Simulation summary

Antimony at the silicon position in ScInSi2O7 in C2 (sublattice concentration 1/6) was studied in DFT-PBEsol, where its unit cell dimension a equals 6.623 Å, its b-axis length equals 8.752 Å, its c-axis length equals 4.760 Å, its average distance from the dopant site to its 4 nearest neighbors equals 2.016 Å and its relative variation of the volume per atom equals 3.510 %.
Oxygen at the nitrogen position in InBNSb in R3m (sublattice concentration 1/7) was studied in DFT-PBEsol, where its unit cell dimension a equals 3.634 Å, its c-axis length equals 18.08 Å, its average distance from the dopant atom to the nearest neighboring atom equals 1.499 Å and its relative variation of the volume per atom equals 0.909 %.
Within DFT-PBE, Cu2InGaO4 (copper indium gallium oxide) in P-6m2 is found to have a unit cell dimension a of 3.187 Å and a c-axis length of 23.29 Å.
TaWTe4 (tantalum tungsten telluride) in P-6m2 was studied in rev-vdW-DF2, where its unit cell dimension a equals 3.616 Å and its c-axis length equals 13.98 Å.
cubic CsO4Cl in F-43m was studied in DFT-PBE, where its unit cell dimension a equals 8.104 Å. In experiments on it, a = 8 Å (H0_5, high-temperature cubic form, above 230 C).
Within DFT-PBE, ordered In0.5Ga0.5P in P3m1 is found to have a unit cell dimension a of 4.041 Å, a c-axis length of 6.675 Å, a volumetric mass density of 4.337 g cm⁻³, an average nearest-neighbor distance of 2.437 Å and a shortest interatomic distance of 2.387 Å.
Within DFT-PBE, ordered Zr0.5Ti0.5Si in Pmn21 is found to have a unit cell dimension a of 3.728 Å, a b-axis length of 6.770 Å, a c-axis length of 5.184 Å, a volumetric mass density of 4.957 g cm⁻³, an average nearest-neighbor distance of 2.545 Å and a shortest interatomic distance of 2.443 Å.
LuN (lutetium nitride) in I4/mmm (at a (001) biaxial strain of -0.8%) was studied in DFT-PBEsol, where its unit cell dimension a equals 3.296 Å and its c-axis length equals 4.714 Å.
Within DFT-PBEsol, W substituting for Mo in TiMoAg2Al4 in P4/mmm (1 in 4) is found to have a unit cell dimension a of 4.442 Å, a c-axis length of 6.311 Å, an average distance from the dopant site to its 8 nearest neighbors of 2.675 Å and a relative variation of the volume per atom of 0.214 %.
Within DFT-PBE, In2GaAlN4 (indium gallium aluminum nitride) in I-4 is found to have a unit cell dimension a of 4.782 Å, a c-axis length of 9.374 Å, a volumetric mass density of 5.925 g cm⁻³, an average nearest-neighbor distance of 1.988 Å and a mean nearest-neighbour (NN) distance of aluminum for a coordination number of 4 of 1.913 Å.
Within DFT-PBEsol, intermetallic LiAl in R-3m (at a (111) biaxial strain of +2%) is found to have a unit cell dimension a of 4.558 Å and a c-axis length of 10.92 Å.
Within DFT-r2SCAN, InGaN2 in P3m1 is found to have a unit cell dimension a of 3.365 Å and a c-axis length of 5.510 Å.
ZnTe (zinc telluride) was studied in DFT (LDA), where its unit cell dimension a equals 5.973 Å, its volumetric mass density equals 6.014 g cm⁻³, its average nearest-neighbor distance equals 2.587 Å and its shortest interatomic distance equals 2.587 Å. Experimentally, ZnTe (F-43m) has a = 6.09 Å (zincblende, 300 K) and a density of 5.7 g/cm³ (zincblende).
Within DFT-PBEsol, Sb3AsSe3 in R3m is found to have a unit cell dimension a of 10.40 Å and a c-axis length of 6.528 Å.
NaCl-type LiBr was studied in DFT-PBEsol, where its unit cell dimension a equals 5.411 Å, its volumetric mass density equals 3.641 g cm⁻³, its average nearest-neighbor distance equals 2.706 Å and its mean nearest-neighbour (NN) distance of bromine for a coordination number of 6 equals 2.706 Å. In experiments on LiBr (Fm-3m), a = 5.5 Å (rock-salt, powder X-ray diffraction) and the density is 3464 kg/m³, or 3.464 g/cm³ (298 K).
O3-LiCoO2 was studied in DFT-PBEsol, where its unit cell dimension a equals 2.815 Å, its c-axis length equals 13.82 Å, its volumetric mass density equals 5.143 g cm⁻³, its average nearest-neighbor distance equals 1.952 Å and its shortest interatomic distance equals 1.908 Å. Experimentally, it has a = 2.814, c = 14.052 Å (α-NaFeO2 type) and a density of 5.06 g/cm³ (α-NaFeO2 type, theoretical density of the crystal).